Computed values

## tetragonal MgHgGe2P4 (I-4, #82), -2.4% [001] uniaxial strain
PBEsol results
reciprocal of the direction-averaged inverse hole effective mass: 0.235 m_e
median of the energy distribution of optical transitions: 3.467 eV
E_strain: 2.068 meV atom⁻¹
σ_uniaxial (tensile > 0): -1.193 GPa

## tetragonal CoNi3Ge2 (P4mm, #99)
PBEsol results
near-Fermi-level density of states (DOS, window half-width ≈ 0.2 eV): 0.658 states/eV per atom